DFT results

| formula | space group | functional | remark | result |
|---|---|---|---|---|
| intermetallic Sr4Pt | Pm-3m, no. 221 | DFT (r2SCAN) | - | formation energy -0.44 eV per atom |
| intermetallic Sc2Ni3IrSn4 | P-4m2, no. 115 | DFT (r2SCAN) | - | mean Bader basin volume (Sc) 13.2 Å³; mean Bader basin volume (Ni) 16.7 Å³; mean Bader basin volume (Ir) 24.0 Å³; mean Bader basin volume (Sn) 21.7 Å³ |
| RuGe (ruthenium germanide) | Pm-3m, no. 221 | DFT (r2SCAN) | - | mean Bader charge (Ru) -0.38 e; mean Bader charge (Ge) 0.38 e |
| intermetallic YPd4CuZn2 | R-3m, no. 166 | DFT (r2SCAN) | - | nearest neighbours (Pd–Cu) 2.49 Å; nearest neighbours (Pd–Zn) 2.61 Å; nearest neighbours (Y–Pd) 2.88 Å |
| La4Ru2Ag3 | C2/c | DFT (r2SCAN) | - | electrons per atom (filled shells, La 5d) 2.1; band centre from the Fermi level (filled shells, La 5d) -2.04 eV; electrons per atom (filled shells, La 4f) 0.2; band centre from the Fermi level (filled shells, La 4f) -1.86 eV; electrons per atom (filled shells, Ru 4d) 7.4; band centre from the Fermi level (filled shells, Ru 4d) -2.28 eV |
| Ti3PdN | Imma | DFT (r2SCAN) | - | elastic constant (C44) 89.9 GPa; elastic constant (C66) 80.3 GPa |
| CsLiNpBr6 | P-31c | r2SCAN+U | - | field gradient Vzz (Cs) -5.06 ×10²¹ V/m²; field gradient's asymmetry (Cs) 0.00; quadrupole coupling size (Cs) 0.420 MHz; highest NQR line (Cs) 0.090 MHz; field gradient Vzz (Li) 0.00 ×10²¹ V/m²; field gradient Vzz (Br) 10.7 ×10²¹ V/m² |
| intermetallic ZrRuGa5 | P4/mmm, no. 123 | DFT (r2SCAN) | metallic, and in good metals electrons carry most of the heat | bulk over shear modulus 2.18; longitudinal sound speed 5.04 km/s; transverse sound speed 2.69 km/s; mean sound speed 3.00 km/s; Debye temperature 349 K; minimum lattice thermal conductivity 0.88 W/(m K) |